| formula | symmetry | theory | remark | result |
|---|---|---|---|---|
| ZrIn₃ | #139 | r2SCAN meta-GGA | - | density 8.08 g/cm³; energy above competing phases -7 meV/atom; cohesive energy 3.56 eV/atom; states at Fermi level 0.32 per eV per atom |
| Fm-3m TiC(100) on R-3m SrCN2(01-12) | - | r2SCAN+rVV10 with HSE06 band edges | this method failed a lab check: a barrier's change between two metals on one substrate | electron barrier 2.71 eV; hole barrier 1.70 eV |
| ruthenium aluminide (100) [Pm-3m]/KNdTe₂(10-14) [R-3m] | - | r2SCAN+rVV10 | - | shortest distance across 2.63 Å; interface dipole 1.24 eV |
| interface between platinum(111) and rock salt-structured lithium fluoride (110) | - | r2SCAN+rVV10 | - | spacing 2.57 Å |
| tungsten(110) [Im-3m]/Sr₂PdO₃(001) [Immm] contact, coincidence cell 2 | - | r2SCAN+rVV10 with HSE06 band edges | this method failed a lab check: a barrier's change between two metals on one substrate | electron barrier 0.943 eV; hole barrier 1.09 eV |
| titanium(0001) [P6₃/mmc]/indium monoselenide (0001) [P-6m2] | - | r2SCAN+rVV10 | this method failed a lab check: work of separation | work of separation 2.24 J/m² |
| molybdenum dioxide (100) [P2₁/c]/PtCoO₂(0001) [R-3m] | - | r2SCAN+rVV10 | - | work of separation 3.73 J/m²; shortest distance across 1.99 Å; contact potential -0.945 eV |
| Mo₅Ge₃(110) [I4/mcm]/Co₂AlSi₂(0001) [P-3m1] | - | r2SCAN+rVV10 | - | work of separation 3.53 J/m²; shortest distance across 2.38 Å; contact potential -0.637 eV |
| interface between gold(111) and Ca-terminated orthorhombic perovskite-structured calcium stannate (010) | - | r2SCAN+rVV10 | this method failed a lab check: a work of adhesion's change between two substrates | work of separation 0.840 J/m²; work of adhesion (at most twice the metal's surface energy) 0.835 J/m²; contact angle 109 degrees |
| Tl(0001) on SrMoO4(001) (scheelite structure) | - | r2SCAN+rVV10 | this method failed a lab check: a work of adhesion's change between two substrates | work of separation 0.370 J/m²; work of adhesion (at most twice the metal's surface energy) 0.373 J/m²; contact angle 102 degrees |
| P4/nmm BiOCl(001) on Fdd2 PtF4(010) | - | r2SCAN+rVV10 with HSE06 band edges | - | valence offset (film less substrate) 2.03 eV; conduction offset (film less substrate) 2.09 eV |
| bismuth oxyiodide (001) [P4/nmm]/germanium(100) [Fd-3m], coincidence cell 2 | - | r2SCAN+rVV10 | - | work of separation 0.279 J/m²; shortest distance across 3.15 Å; interface dipole -0.0318 eV |